Calculated properties

## gas-phase reaction Ti(C5Me5)(OMe)3 + H2 → Ti(C5Me5)H(OMe)2 + MeOH
transition-state theory on ωB97M-V//PBE0-D3(BJ) results
remark: not checked against measurements
log10 of the pseudo-first-order rate coefficient (s⁻¹) at 200 °C under 100 Pa of the co-reactant: -11.2
log10 of the pseudo-first-order rate coefficient (s⁻¹) at 300 °C under 100 Pa of the co-reactant: -8.6
log10 of the pseudo-first-order rate coefficient (s⁻¹) at 400 °C under 100 Pa of the co-reactant: -6.8

## glassy Ga$_2$O$_3$, Ga atom (neighbours O at 1.82, 1.89 and 1.92 Å; nearest metal Ga at 3.02 Å; 1.72 Å from the defect) with the most spin in its sphere at an O vacancy (charge +1; the missing O was bonded to 3 Ga; nearest metals Ga at 1.7 Å, Ga at 2.0 Å, Ga at 2.3 Å, Ga at 3.1 Å and Ga at 3.2 Å)
r2SCAN meta-GGA results
remark: not checked against measurements; a learned potential made the glass; this method's Ga and In couplings were 30 to 70% too small in two measured radicals; the isotropic part lacks core polarization; this form is never the stable one in HSE06
isotropic hyperfine parameter for ⁶⁹Ga: 3149 MHz
⁶⁹Ga principal hyperfine coupling (smallest in magnitude): 3072 MHz
⁶⁹Ga hyperfine principal value (intermediate in magnitude): 3074 MHz
largest-magnitude principal value of the ⁶⁹Ga hyperfine tensor: 3301 MHz

## a-InZnO (In:Zn = 1:5), In atom (neighbours O at 2.13, 2.13, 2.14 and 2.24 Å; nearest metal Zn at 2.81 Å; 2.28 Å from the defect) with the most spin in its sphere at an O vacancy holding one H (charge 0; as H on metal; the missing O was bonded to 2 In and 1 Zn; nearest metals In at 2.3 Å, Zn at 2.5 Å, Zn at 2.6 Å, In at 2.7 Å and In at 2.8 Å)
LAK on r2SCAN geometries results
remark: a learned potential made the glass; the structure isn't a minimum in HSE06; this form is never the stable one in HSE06
s contribution to the local spin moment in the PAW sphere: 0.085 electrons
on-site p spin magnetisation within the PAW radius: 0.100 electrons
local d spin magnetization in the PAW sphere: 0.006 electrons

## W(110) (clean surface), reaction HfCp(NMe2)3 → Hf(C5H5)(NMe2)2* + NMe2* (HfCp(NMe2)3 = (cyclopentadienyl)tris(dimethylamido)hafnium) at a full inhibitor layer of hexanethiol (bound by HexSH → C6H13S* + ½ H2; 6.1 per nm²), cell footprint 1.48 nm²
r2SCAN+rVV10 results
remark: not checked against measurements; a structure isn't fully relaxed; a surface atom is drawn up, over an unknown barrier; from a constrained structure, not a true saddle
ΔE‡ relative to the separated reactants: 10.53 eV
activation energy from the adsorbed state: 10.97 eV
ΔE$_{TS}$ = E$_{TS}$(with inhibitor) − E$_{TS}$(without inhibitor), best site on each surface: 13.50 eV